Simulation summary

With r2SCAN+U, from the elastic constants, we obtain for Cs$_{7}$Cu$_{7}$O$_{12}$(O$_{2}$)$_{2}$ (C2/m, No. 12) a polycrystalline longitudinal sound velocity of 2.64 km/s, a transverse elastic wave velocity v$_{t}$ of the polycrystalline material of 1.32 km/s and a Debye temperature (T$_{D}$) derived from the elastic tensor of 142 K.
With r2SCAN+rVV10, we obtain for TaOCl3 (P42/mnm) an E$_{form}$ of -2.08 eV per atom. Experimentally, TaOCl3 (phase not stated) has a formation enthalpy of -213.3 kcal/mol (298 K).
Calculations on bismuth vanadate (C2, No. 5) with r2SCAN, static, by perturbation theory yield a powder-averaged static SHG coefficient of 6.42 pm/V and a largest zero-frequency second-harmonic coefficient d for co-polarized fields of 11.05 pm/V.
Calculations on ZnSn(BO$_{3}$)$_{2}$ (R$\bar{3}$, No. 148) with HSE06 yield a magnetization M of 0.00 μB per atom.
With r2SCAN+rVV10, Reuss's bound at 300 K, we obtain for beryllium selenate (I$\bar{4}$, No. 82) a bulk modulus in the Reuss approximation at T = 300 K from the r2SCAN meta-GGA of 31.2 GPa.
With r²SCAN, we obtain for iron cobalt boride (Fe$_{5}$CoB$_{2}$) (Pmmn, No. 59) a ρ$_{calc}$ of 7.58 g/cm3, an energy above the convex hull of competing phases of 39 meV atom⁻¹, an atomisation energy per atom of 5.25 eV per atom and a density of states at the Fermi level of 0.40 per eV per atom.
With HSE06, we obtain for SrRh2O4 (P2/c) a calculated bandgap of 3.27 eV.
Calculations on MgNiP2O7 (C2) with r2SCAN+U yield a piezoelectric charge coefficient d$_{33}$ along the direction of its maximum of 2.5 pC/N, a maximum longitudinal piezoelectric stress coefficient of 0.22 C/m², a maximum e$_{31}$,f of 0.53 C/m², a hydrostatic piezoelectric coefficient d$_{h}$ of 0.4 pC/N, a lowest eigenvalue of the piezoelectric strain tensor d$_{3jk}$ (field along polar axis 3) of -0.9 pC/N and a max. piezoelectric shear coefficient d$_{shear}$ of 6.8 pC/N.
Calculations on vanadium sulfide (VS$_{3}$) (P2$_{1}$/m, No. 11) with r2SCAN+rVV10 yield a ρ$_{calc}$ of 3.43 g/cm3, an energy above the convex hull of competing phases of 23 meV atom⁻¹ and an atomisation energy per atom of 4.33 eV per atom.
With r²SCAN, we obtain for a (101)-oriented LaMg$_{5}$Sb$_{9}$Se$_{9}$S$_{11}$ surface (Cm, No. 8) a surface formation energy of 0.17 J/m^2.
Calculations on BaCaIn4As2P2 (P-3m1) (start: r²SCAN, carriers: holes) with G₀W₀@r2SCAN, with spin-orbit coupling where it matters, at 300 K yield a DOS mass of holes m$_{dh}$ from G0W0 quasiparticle bands of 0.26 m_0.
Calculations on zinc tungsten molybdenum oxide (Zn$_{2}$WMo$_{2}$O$_{8}$) (Cmc2$_{1}$, No. 36) with HSE06 yield a calculated bandgap of 2.73 eV.